First-principles data

Formula; Space group; Theory; Theoretical electronic band gap [eV]
ordered Ge0.4Si0.6; #160; GFN1-xTB (tight binding); 0.3